Ta2O5 [I41/amd], no spin / r2SCAN / density: 7.60 g/cm³ / cohesive energy: 7.39 eV/atom [lab value: Ta2O5 (phase not stated): density 8.2 g/cm³ (printed as specific gravity), cohesive energy 7.16 eV per atom (atomization enthalpy at 298 K, from measured heats, thermochemical cycle)]
NiTi2NbN5 [C2/m] / r2SCAN / largest atomic moment: 1.44 μB / lead of parallel spins over the best other order: -21.1 meV per magnetic atom
fluorite cadmium fluoride(111) surface / r2SCAN / surface energy: 0.5 J/m²
nickel manganese oxide (Ni2MnO6) [P-31m] / r2SCAN+U+rVV10 / volume: 10 Å³ per atom
intermetallic La2NiGa3(0001) surface [P6/mmm], ISPIN = 1 / r2SCAN / surface energy: 1.2 J/m²
yttrium scandium fluoride (YScF6) [Fm-3m] / r2SCAN / shear modulus: 36 GPa / Young's modulus: 94 GPa
CuV2O4 [C2/c] / r2SCAN+U / shear modulus: 61 GPa / Young's modulus: 163 GPa
intermetallic W2Mo2Mn [P4/nmm] / r2SCAN / largest atomic moment: 3.90 μB / magnetisation: 0.00 T / size of the spin polarisation at Fermi level: 0.00 %
BaNi2TiO6 [C2/m] / r2SCAN+U / volume: 12 Å³ per atom
GeMn2Se5 [R-3m] / r2SCAN+rVV10 (remark: the magnetic order is undecided) / net magnetic moment: 0.8 μB per atom
intermetallic Ti4Ru3Cu3 [Pm] / r2SCAN / density: 8.31 g/cm³ / energy above competing phases: 8 meV/atom / cohesive energy: 5.47 eV/atom / states at Fermi level: 0.31 per eV per atom
ScAl3N4 [Pm-3m] / r2SCAN / density: 4.11 g/cm³ / energy above competing phases: 307 meV/atom / cohesive energy: 5.71 eV/atom
Fe8Al [R-3], (5-4-13) surface / r2SCAN / work function: 4.1 eV
O6SeSr2Zn [P2_1] / PET-MAD, harmonic, on a structure that the potential relaxed and DFT didn't / lowest optical phonon at Γ (negative if imaginary) by a learned potential: 63 cm⁻¹ / highest phonon at Γ without the LO shift by a learned potential: 905 cm⁻¹ / lowest phonon among the waves that double the cell (negative if imaginary) by a learned potential: 46 cm⁻¹ / most imaginary phonon (negative, or 0 if there is none) by a learned potential: 0 cm⁻¹ / top of the phonon spectrum by a learned potential: 928 cm⁻¹ / mean phonon frequency by a learned potential: 331 cm⁻¹
InAlAs2 [Pna21] / r2SCAN+rVV10 / calculated band gap: 1.4 eV
LiAlTe2 [I-42d] / r2SCAN+rVV10 / volume: 30 Å³ per atom
Mn2Ga3 [P4/mmm], (103) surface / r2SCAN / work function: 4.6 eV
niobium phosphide [I4_1md] / r2SCAN / shear modulus: 117 GPa / Young's modulus: 292 GPa
A15 Nb3Al [Pm-3n], (110) surface / r2SCAN / surface energy: 2.4 J/m²
yttrium cobalt titanium nitride (YCo3Ti2N4) [Amm2] / r2SCAN / formation energy: -1.1 eV per atom
strontium manganese hafnium nitride (SrMn3HfN5) [Cmcm] / HSE06 / calculated band gap: 0.0 eV
Fe10Ge2SbSn2Ti3V2 [I4/mmm] / r2SCAN / volume: 13 Å³ per atom
O4SiV2(111) surface [Fd-3m] / r2SCAN / surface energy: 2.1 J/m²
praseodymium ruthenium oxide (Pr8Ru4O19) [P-4] / r2SCAN / bulk modulus: 129 GPa
In2V2Te5 [Cmcm] / r2SCAN+rVV10 / largest atomic moment: 2.33 μB / magnetisation: 0.00 T / size of the spin polarisation at Fermi level: 0.00 % / lead of parallel spins over the best other order: -45 meV per magnetic atom
intermetallic Ti2Fe3Al [Cmcm], double counting: fixed, bands: pbesol, kelvin: 600 / PBEsol+DMFT at 600 K with a fixed double counting / magnetic ions' share of the states at the poorer edge of the gap by DMFT, taken as 0 if there is no gap or a wide band sets it: 0.00 %
lanthanum titanium oxide (La2TiO5) [Cmc2_1] / r2SCAN / density: 5.39 g/cm³ / energy above competing phases: 85 meV/atom / cohesive energy: 6.94 eV/atom [lab value: La2TiO5 (Pnma): density 5500 kg/m³]
intermetallic TiGa2Sn2 [C2/m] / r2SCAN / volume: 21 Å³ per atom
Bi2CuAlS5 [Cmc21] / r2SCAN+rVV10 / density: 5.61 g/cm³ / energy above competing phases: 38 meV/atom / cohesive energy: 3.79 eV/atom
NbRuS4 [Imm2] / r2SCAN+rVV10 / density: 4.84 g/cm³ / energy above competing phases: 128 meV/atom / cohesive energy: 5.15 eV/atom / states at Fermi level: 0.03 per eV per atom
Zn2Nb2Te5 [P1] / r2SCAN+rVV10 / volume: 27 Å³ per atom
nickel cobalt telluride (NiCoTe3) [Cmc2_1] / r2SCAN+rVV10 / formation energy: -0.2 eV per atom